{"formula": "4H-SiC(0001), with one OH on each top Si atom, after replacing 6.1 OH per nm² by Cl", "case": "reaction OH(surface) + 1/2 Cl2(g) → Cl(surface) + 1/2 O2(g) + 1/2 H2(g), 0.98 nm² cell", "xc": "r2SCAN+rVV10", "remark": "this method missed its lab check on metals; on the hexagonally stacked one of this polytype's two terraces; the starting surface has a lower form", "mean reaction energy (from zero up to this coverage) [eV]": 2.00}
{"formula": "Pca2₁ HfO2 with Al on 12.5% and Ta on 12.5% of the cation sites", "case": "σ = 0, single SQS configuration, Hf24Al4Ta4O64", "xc": "LDA", "remark": "not checked against measurements; uncertain, as one strain is very soft", "Hill bulk modulus [GPa]": 197, "Hill shear modulus [GPa]": 101}
{"formula": "the reactant complex of the gas-phase protolysis Pt(acac)2 + HCOOH → Pt(HCOO)(acac) + Hacac", "case": "singlet; Hacac: acetylacetone (enol), acac: acetylacetonate", "xc": "ωB97M-V//ωB97X-D3(BJ)", "remark": "not checked against measurements", "enthalpy at 298 K relative to the separated reactants [kJ/mol]": -37.2}
{"formula": "interstitial H in a stack of orthorhombic Hf0.5Zr0.5O2 between TiN(111) electrodes with 5.6 more O per nm²", "case": "in the electrode, 2.6 Å from interface 1, 6.3×10¹³ cm⁻²", "xc": "LAK", "remark": "one site in one model", "Bader charge of the H atom [e]": -0.45}
{"formula": "MoOF(ads) on O-precovered Mo(110) with an O areal density of 6.2 × 10^14 cm⁻²", "case": "slab area 1.12 × 10⁻¹⁴ cm² per cell", "xc": "optB88-vdW//rev-vdW-DF2", "remark": "the same calculation in rev-vdW-DF2 missed its lab check on clean surfaces; the layer rearranges into a higher form than its reference, and a lower one may exist", "adsorption energy (negative if bound) [eV]": -4.67, "change in adsorption energy from the clean surface (positive if weaker) [eV]": 0.87}
{"formula": "aniline adsorbed on Si(111), with one H on each top Si atom", "case": "coverage 0.87 per nm², intact", "xc": "HSE06-D3//r2SCAN+rVV10", "remark": "not checked against measurements", "adsorption energy (negative if bound) [eV]": -0.52}
{"formula": "cyclo-C(CCH)CHCHCHCH_ads at the Al/Co-terminated CoAl(110) surface", "xc": "rev-vdW-DF2", "shortest bond from adsorbate C to surface Co [Å]": 2.04, "shortest bond from adsorbate C to surface Al [Å]": 2.05, "longest C-C bond length within the adsorbate [Å]": 1.49}
{"formula": "gaseous TiCp(OH)3", "case": "name: (cyclopentadienyl)trihydroxotitanium", "xc": "ωB97M-V//ωB97X-D3(BJ)", "C 2p share of the orbital emptied by vertical ionization [%]": 78, "O 2p share of the orbital emptied by vertical ionization [%]": 11, "Ti 3d share of the orbital emptied by vertical ionization [%]": 8, "root-mean-square radius of the orbital emptied by vertical ionization [Å]": 1.9}